Computed values

N2H4 adsorbed on a full inhibitor layer of acetic acid (bound by AcOH + OH* → C2H3O2* + H2O; 0.7 per nm²) on SiOCH model surface of methylated a-SiO2 (2.8 Si-CH3/nm², 1.4 OH/nm²) (1.45 nm² surface unit cell) was studied in transition-state theory on HSE06-D3(BJ)//r2SCAN+rVV10 (remark: r2SCAN+rVV10 missed its lab check on layers' densities and losses; one patch of a glass that a learned potential made; the slab may have a lower form), where its lg(k_des/s⁻¹), molecular desorption, T = 150 °C equals 12.6.
The reaction C6H18NSi2* → CH2* + C5H16NSi2* at a full inhibitor layer of hexamethyldisilazane (bound by SiMe3(NHSiMe3) → Si2C6H18N* + ½ H2; 1.9 per nm²) on bare Ru(0001) (1.57 nm² cell) was studied in rev-vdW-DF2//r2SCAN+rVV10 (remark: r2SCAN+rVV10 missed its lab check on layers' densities and losses), where its reaction barrier equals 0.14 eV.
Within transition-state theory on rev-vdW-DF2//r2SCAN+rVV10, the reaction HfCp(OMe)3 → Hf(C5H5)(OMe)2* + OMe* (HfCp(OMe)3 = (cyclopentadienyl)trimethoxohafnium) at a full inhibitor layer of aniline (bound by aniline → C6H6N* + ½ H2; 5.4 per nm²), less one molecule per cell, on clean (111) facet of Cu (10 Pa gas pressure, 1.48 nm² cell) (remark: not checked against measurements; a structure isn't fully relaxed; from a constrained structure, not a true saddle; the final products' energy is unknown; with estimated vibrations) is found to have a log10(r_net / s⁻¹) per site at 150 °C, competing reactions neglected of -31.3, a log10(r_net / s⁻¹) per site at 250 °C, competing reactions neglected of -26.1 and a log10(r_net / s⁻¹) per site at 350 °C, competing reactions neglected of -22.5.
The reaction O-H* + Hf(NMe2)4 → O-Hf(NMe2)3* + HNMe2 (Hf(NMe2)4 = tetrakis(dimethylamido)hafnium) at a full inhibitor layer of butanoic acid (bound by nPrCOOH + OH* → C4H7O2* + H2O; 5.0 per nm²), less one molecule per cell, on amorphous HfO2 with 6.7 OH/nm² (1.19 nm² surface unit cell) was studied in rev-vdW-DF2//r2SCAN+rVV10 (remark: not checked against measurements; a surface atom is drawn up, over an unknown barrier; an unconfirmed saddle; one patch of a glass that a learned potential made; the top may be a constrained point on the way into the layer), where its apparent barrier (transition state vs. separated reactants) equals 0.66 eV, its energy barrier with respect to the adsorbed state equals 1.38 eV and its transition-state destabilization by the inhibitor (positive if raised), inhibited minus uninhibited surface at their respective best sites equals 2.33 eV.
The reaction Hf(NMe2)4 → Hf(NMe2)3* + NMe2* (Hf(NMe2)4 = tetrakis(dimethylamido)hafnium) at a full inhibitor layer of benzoic acid (bound by PhCOOH → C7H5O2* + ½ H2; 2.0 per nm²) on bare W(110) (1.48 nm² cell, gas at 10 Pa) was studied in transition-state theory on rev-vdW-DF2//r2SCAN+rVV10 (remark: not checked against measurements; the inhibitors move aside, over an unknown barrier; with estimated vibrations), where its log10(r_net / s⁻¹) per site at 150 °C, competing reactions neglected equals -26.0, its log10(r_net / s⁻¹) per site at 250 °C, competing reactions neglected equals -22.4 and its log10(r_net / s⁻¹) per site at 350 °C, competing reactions neglected equals -19.9.
Within transition-state theory on r2SCAN+rVV10, the reaction [C6H5N]H* + InCp → [C6H5N]In* + CpH (InCp = (cyclopentadienyl)indium) at a full inhibitor layer of aniline (bound by aniline → C6H6N* + ½ H2; 2.6 per nm²) on clean (110) facet of Mo (10 Pa gas pressure, 1.54 nm² cell) (remark: not checked against measurements; with estimated vibrations) is found to have an Arrhenius activation energy for desorption of the gaseous product at 250 °C of 0.62 eV, a lg(A/s⁻¹), desorption of the gaseous product, T = 250 °C of 17.1 and a log10(k_des/s⁻¹) of the gaseous product at 250 °C of 11.2.
Within transition-state theory on rev-vdW-DF2//r2SCAN+rVV10, H2 adsorbed on TiN(111), with a full layer of O in the places of the next N, and H on one O in three, carrying the product of O-H* + CoCp(CO)2 → O-Co(CO)2* + CpH (0.93 nm² cell, gas at 10 Pa) (remark: not checked against measurements; includes a rearrangement of the surface; the precursor's own reaction is doubtful) is found to have a log10(equilibrium coverage) of the molecularly adsorbed species at 250 °C, as a fraction of sites and with reactions neglected of -8.4.
Within HSE06-D3(BJ)//r2SCAN+rVV10, the reaction Mo(PhEt)2 → Mo(PhEt)* + PhEt (Mo(PhEt)2 = bis(ethylbenzene)molybdenum) on amorphous WO3 slab with a surface OH density of 4.1 per nm², modeling the native oxide on tungsten (1.46 nm² surface unit cell) (remark: r2SCAN+rVV10 missed its lab check on barriers; a lower path may exist; from a constrained structure, not a true saddle; its electronic state is in doubt; one patch of a glass that a learned potential made) is found to have an apparent barrier (transition state vs. separated reactants) of -0.66 eV.
Within transition-state theory on rev-vdW-DF2//r2SCAN+rVV10, the reaction [C2H5O]* + Hf(NMe2)4 → NMe2* + [C2H5O]Hf(NMe2)3 (Hf(NMe2)4 = tetrakis(dimethylamido)hafnium) at a full inhibitor layer of ethanol (bound by EtOH → C2H5O* + ½ H2; 7.8 per nm²) on distorted bare cubic TaN(100) surface (10 Pa gas pressure, 1.54 nm² cell) (remark: not checked against measurements; a structure isn't fully relaxed; a surface atom is drawn up, over an unknown barrier; from a constrained structure, not a true saddle; its electronic state is in doubt; the ideal slab's distortion is peculiar to this cell; with estimated vibrations) is found to have an Arrhenius activation energy at 250 °C, relative to the adsorbed state of 4.41 eV, a log10 of the rate constant from the adsorbed state in s⁻¹ at 250 °C of -36.0 and a log10 of the reactive sticking probability at 250 °C of -51.3.
The reaction SiCl4 → SiCl3* + Cl* (opening one of the surface's Si-Ge bonds) on Si0.5Ge0.5(100)-2×1 surface with one chlorine atom bonded to each end of every dimer (1.22 nm² surface unit cell) was studied in rev-vdW-DF2//r2SCAN+rVV10 (remark: not checked against measurements; one random arrangement of the alloy), where its ΔE, separated reactants → adsorbed products equals 1.27 eV.
Within transition-state theory on r2SCAN+rVV10, bis(ethylcyclopentadienyl)ruthenium adsorbed on a full inhibitor layer of aniline (bound by aniline → C6H6N* + H*; 2.7 per nm²), less one molecule per cell, on bare (010) surface plane of NiSi (Pnma indexing, shortest cell edge along b) (1.13 nm² surface unit cell) (remark: not checked against measurements; crowded by its periodic images; the slab has a lower form; with estimated vibrations) is found to have an E_a(molecular desorption, 250 °C) in the Arrhenius rate law of 1.14 eV, a log10 of the prefactor of molecular desorption in s⁻¹ at 250 °C of 18.2, a lg(k_des/s⁻¹), molecular desorption, T = 150 °C of 4.7, a lg(k_des/s⁻¹), molecular desorption, T = 250 °C of 7.3 and a lg(k_des/s⁻¹), molecular desorption, T = 350 °C of 9.0.
Within transition-state theory on optB88-vdW//r2SCAN+rVV10, the reaction O-H* + Ru(tmm)(CO)3 → O-Ru(CO)3(tmm·H)* (Ru(tmm)(CO)3 = tricarbonyl(trimethylenemethane)ruthenium) at a full inhibitor layer of butylphosphonic acid (bound by BuPO3H2 + OH* → PC4H10O3* + H2O; 3.4 per nm²), less one molecule per cell, on amorphous MoO3 with 4.1 OH/nm² (model of the native oxide on Mo) (10 Pa gas pressure, 1.46 nm² cell) (remark: not checked against measurements; a structure isn't fully relaxed; from a constrained structure, not a true saddle; one patch of a glass that a learned potential made; the reference layer relaxed to a lower form; with estimated vibrations) is found to have a log10 of the rate constant from the adsorbed state in s⁻¹ at 250 °C of -1.2.
Within optB88-vdW//r2SCAN+rVV10, tetrakis(dimethylamido)hafnium adsorbed on β-Si3N4(0001) functionalized with Si-H (6.0 nm⁻²) and NH (6.0 nm⁻²) (1.50 nm² surface unit cell) (remark: not checked against measurements) is found to have an energy of molecular adsorption, with negative values meaning bound of -0.96 eV.
Within ωB97M-V//r2SCAN+rVV10, the reaction Si-H* + Hf(NEtMe)4 → Si-NEtMe* + HfH(NEtMe)3 (Hf(NEtMe)4 = tetrakis(ethylmethylamido)hafnium) on 4H-SiC(0001), with one H on each top Si atom (1.56 nm² cell) (remark: r2SCAN+rVV10 missed its lab check on barriers; a lower path may exist; on the hexagonally stacked one of this polytype's two terraces) is found to have an energy barrier with respect to the adsorbed state of 2.50 eV and an apparent barrier (transition state vs. separated reactants) of 1.69 eV.
Within r2SCAN+rVV10, the reaction MoCl5 → MoCl4* + Cl* at a full inhibitor layer of FC6H4NH2 (bound by FC6H4NH2 + OH* → C6H5NF* + H2O; 3.6 per nm²), less one molecule per cell, on amorphous Al2O3 with 7.2 OH/nm² (1.11 nm² surface unit cell) (remark: an unconfirmed saddle; one patch of a glass that a learned potential made; the slab has a lower form) is found to have a q_B(reacting Al, TS) from Bader charge analysis of 2.57 e, a q_B(reacting O, TS) from Bader charge analysis of -1.55 e, a q_B(reacting Mo, TS) from Bader charge analysis of 1.90 e and a q_B(reacting Cl, TS) from Bader charge analysis of -0.79 e.
The reaction Ru(PhEt)(Et-chd) → Ru(PhEt)* + Et-chd* (Ru(PhEt)(Et-chd) = (1-ethyl-1,4-cyclohexadiene)(ethylbenzene)ruthenium) on bare Co(0001) (1.47 nm² cell) was studied in r2SCAN+rVV10 (remark: this method missed its lab check on barriers; from a constrained structure, not a true saddle), where its apparent barrier (transition state vs. separated reactants) equals -1.30 eV.